First-principles data

| formula | space group | method | remark | calculated band gap [eV] |
|---|---|---|---|---|
| NiSmSb | F-43m | r2SCAN meta-GGA | 4f levels left out | 0.48 |
| CdHg2F6 | P42/mnm | HSE06 hybrid DFT | - | 2.87 |
| Y3Ni19B10 | C2/m | r2SCAN meta-GGA | - | 0.00 |
| AlRbTe2 | I4/mcm | HSE06 hybrid DFT | - | 2.57 |
| ErCaTlBr6 | P-31c | HSE06 hybrid DFT | 4f levels left out | 4.64 |
| ScPrTl2Te4 | P2/m | HSE06 hybrid DFT | 4f levels left out | 0.55 |
| Ga3RhSc | Pm-3m | r2SCAN meta-GGA | - | 0.00 |
| PbGd2At2 | P-3m1 | HSE06 hybrid DFT | - | 0.33 |
| Bi6Sn2Ca5 | Pbam | r2SCAN+rVV10 | - | 0.00 |
| NbV7Mo4 | P-1 | r2SCAN meta-GGA | - | 0.00 |
| LiReO4 | P-1 | r2SCAN meta-GGA | - | 4.64 |
| Ga2AuTi2 | P4/mbm | r2SCAN meta-GGA | - | 0.00 |
| CoNi2TeO6 | R3 | HSE06 hybrid DFT | - | 3.08 |
| Sn4ZnPt3La2 | P-4m2 | r2SCAN meta-GGA | - | 0.00 |
| CuCr4S8 | F-43m | r2SCAN meta-GGA | - | 0.00 |
| NaCs2SbBr6 | Fm-3m | HSE06 hybrid DFT | - | 3.17 |
| SrRuAgP | P4/nmm | r2SCAN meta-GGA | - | 0.00 |
| BiNa6F12 | P-1 | HSE06 hybrid DFT | - | 2.80 |
| CoFeV2 | P4/mmm | r2SCAN meta-GGA | - | 0.00 |
| SnSrBa2Se4 | P2/m | HSE06 hybrid DFT | - | 2.35 |
| UCdLi2Se4 | P2/m | HSE06 hybrid DFT | - | 2.12 |
| Cr4CoCuS8 | F-43m | HSE06 hybrid DFT | - | 0.00 |
| Bi3Mg3La | P63/m | HSE06 hybrid DFT | - | 0.76 |
| C6H8ClN3O5 | P-1 | HSE06 hybrid DFT | - | 4.17 |
| AlV3B4 | Pmmm | r2SCAN meta-GGA | - | 0.00 |
| Cs2HoNp3O12 | R-3m | HSE06 hybrid DFT | 4f levels left out | 0.00 |
| Co2CuBr6 | C2/c | r2SCAN+U+rVV10 | - | 0.70 |
| AgAuF7 | Pnma | HSE06 hybrid DFT | - | 2.70 |
| MnInBrCl2 | P21/m | r2SCAN+U+rVV10 | - | 3.20 |
| Y5ScS6 | C2/m | HSE06 hybrid DFT | - | 0.00 |
| Ba5In4Sb6 | Pmmn | HSE06 hybrid DFT | - | 0.74 |
| Ba6As2PO | P21/c | HSE06 hybrid DFT | - | 0.00 |